First-principles data

a collision-limit estimate on ωB97M(2)//PBE0-D3(BJ) gives the gas-phase reaction [InMe2(NEt2)]2 → 2 InMe2(NEt2) (remark: not checked against measurements) an upper bound on log10(k∞/s⁻¹) at 200 °C of -2.1 and an upper bound on log10(k∞/s⁻¹) at 300 °C of 1.8.

a collision-limit estimate on ωB97M-V//PBE0-D3(BJ) gives the gas-phase reaction Sc(SiH3)Cl2 → ScCl2 + SiH3 (remark: not checked against measurements) an upper bound on log10(k∞/s⁻¹) at 400 °C of 0.0.

a collision-limit estimate on ωB97M(2)//PBE0-D3(BJ) predicts that the gas-phase reaction In(CF3)3 → In(CF3)2 + CF3 (remark: not checked against measurements) has an upper bound on log10(k∞/s⁻¹) at 200 °C of -7.3, an upper bound on log10(k∞/s⁻¹) at 300 °C of -2.7 and an upper bound on log10(k∞/s⁻¹) at 400 °C of 0.6.

a collision-limit estimate on CCSD(T)//PBE0-D3(BJ) predicts that the gas-phase reaction AlMeCl2(AsH3) → AlMeCl2 + AsH3 (remark: not checked against measurements) has an upper bound on log10(k∞/s⁻¹) at 200 °C of 12.5.

a collision-limit estimate on CCSD(T)//PBE0-D3(BJ) gives the gas-phase reaction WCl4(NMe2)2 → WCl3(NMe2)2 + Cl (remark: not checked against measurements) an upper bound on log10(k∞/s⁻¹) at 300 °C of -5.7 and an upper bound on log10(k∞/s⁻¹) at 400 °C of -2.3.

a collision-limit estimate on CCSD(T)//PBE0-D3(BJ) gives the gas-phase reaction [ZnMeCl]2 → 2 ZnMeCl (remark: not checked against measurements) an upper bound on log10(k∞/s⁻¹) at 200 °C of 9.0, an upper bound on log10(k∞/s⁻¹) at 300 °C of 10.4 and an upper bound on log10(k∞/s⁻¹) at 400 °C of 11.3.

a collision-limit estimate on ωB97M-V//PBE0-D3(BJ) predicts that the gas-phase reaction [InCl2(OAc)]2 → 2 InCl2(OAc) (remark: not checked against measurements) has an upper bound on log10(k∞/s⁻¹) at 200 °C of 6.8, an upper bound on log10(k∞/s⁻¹) at 300 °C of 8.9 and an upper bound on log10(k∞/s⁻¹) at 400 °C of 10.3.

a collision-limit estimate on r2SCAN-D4//PBE0-D3(BJ) gives the gas-phase reaction WOF4(PH3) → WOF4 + PH3 (remark: not checked against measurements; at the collision or kT/h limit) an upper bound on log10(k∞/s⁻¹) at 400 °C of 13.1.

a collision-limit estimate on ωB97M(2)//PBE0-D3(BJ) gives the gas-phase reaction Ti(SiH3)(OMe)3 → Ti(OMe)3 + SiH3 (remark: not checked against measurements) an upper bound on log10(k∞/s⁻¹) at 200 °C of -3.9, an upper bound on log10(k∞/s⁻¹) at 300 °C of 0.1 and an upper bound on log10(k∞/s⁻¹) at 400 °C of 2.9.

a collision-limit estimate on ωB97M-V//PBE0-D3(BJ) gives the gas-phase reaction GaMe2(Me-amd) → GaMe2 + Me-amd (Me-amd: N,N'-dimethylacetamidinato) (remark: not checked against measurements) an upper bound on log10(k∞/s⁻¹) at 300 °C of -16.6.